{"compound": "NiCo2Te4", "space_group": "C2/m", "method": "DFT-r2SCAN", "mean Bader basin volume (Ni) [Å³]": 12.3, "mean Bader basin volume (Co) [Å³]": 12.1, "mean Bader basin volume (Te) [Å³]": 26.1}
{"compound": "Rb2TlAsF6", "space_group": "R3", "method": "DFT-r2SCAN", "mean Bader basin volume (Rb) [Å³]": 27.6, "mean Bader basin volume (Tl) [Å³]": 30.3, "mean Bader basin volume (As) [Å³]": 13.4, "mean Bader basin volume (F) [Å³]": 16.5}
{"compound": "LaMgPt2Zn2", "space_group": "P-3m1", "method": "DFT-r2SCAN", "mean Bader basin volume (La) [Å³]": 21.9, "mean Bader basin volume (Mg) [Å³]": 5.8, "mean Bader basin volume (Pt) [Å³]": 28.5, "mean Bader basin volume (Zn) [Å³]": 15.4}
{"compound": "C11H12O2", "space_group": "P-1", "method": "r2SCAN+rVV10", "mean Bader basin volume (C) [Å³]": 9.2, "mean Bader basin volume (H) [Å³]": 6.1, "mean Bader basin volume (O) [Å³]": 16.1}
{"compound": "TaCu5Zn4", "space_group": "P4/mmm", "method": "DFT-r2SCAN", "mean Bader basin volume (Ta) [Å³]": 15.3, "mean Bader basin volume (Cu) [Å³]": 13.0, "mean Bader basin volume (Zn) [Å³]": 12.2}
{"compound": "ErFe4B", "space_group": "P6/mmm", "method": "DFT-r2SCAN", "mean Bader basin volume (Er) [Å³]": 14.8, "mean Bader basin volume (Fe) [Å³]": 13.2, "mean Bader basin volume (B) [Å³]": 9.6}
{"compound": "ZrV6Sn4", "space_group": "R-3m", "method": "DFT-r2SCAN", "mean Bader basin volume (Zr) [Å³]": 16.2, "mean Bader basin volume (V) [Å³]": 12.9, "mean Bader basin volume (Sn) [Å³]": 24.4}
{"compound": "Pt2SnTe3", "space_group": "P-3m1", "method": "r2SCAN+rVV10", "mean Bader basin volume (Pt) [Å³]": 22.0, "mean Bader basin volume (Sn) [Å³]": 22.9, "mean Bader basin volume (Te) [Å³]": 26.9}